First-principles data

ordered Ag2SnSe1.5S0.5Te [P1, triclinic]
functional: DFT-r2SCAN
ΔH_f: -0.24 eV per atom

Sn2Si2CGe3 [Amm2]
functional: DFT-PBEsol
ΔH_f: 0.37 eV per atom

ordered LiSr0.5Ca0.5As [P-3m1, trigonal]
functional: DFT (LDA)
remark: doubtful: it includes the strain energy of another functional's geometry
ΔH_f: -1.08 eV per atom

Ag2PtPd3S6 [P-3m1, trigonal]
functional: r2SCAN+SOC
ΔH_f: -0.37 eV per atom

MoMgSe4 [P2/c, monoclinic]
functional: SCAN
remark: doubtful: it includes the strain energy of another functional's geometry
ΔH_f: -0.50 eV per atom

KNaSe [F-43m, cubic]
functional: r2SCAN+D3(BJ)
ΔH_f: -1.24 eV per atom

AsTeF [P6_3mc, hexagonal]
functional: DFT-PBEsol
ΔH_f: -0.82 eV per atom

Al2YSc2N5 [R-3m, rhombohedral]
functional: DFT-r2SCAN
ΔH_f: -1.69 eV per atom

RhNaS2 [R-3m, rhombohedral]
functional: DFT (LDA)
ΔH_f: -0.91 eV per atom

Sr2ZnAsBi [Cmc2_1, orthorhombic]
functional: PET-OMat-S (machine-learned potential)
ΔH_f: -0.82 eV per atom

NiTaHf2 [P4/mmm, tetragonal]
functional: optPBE-vdW
ΔH_f: -0.20 eV per atom

AgCdBaGe2 [I-4m2, tetragonal]
functional: r2SCAN+D3(BJ)
ΔH_f: -0.42 eV per atom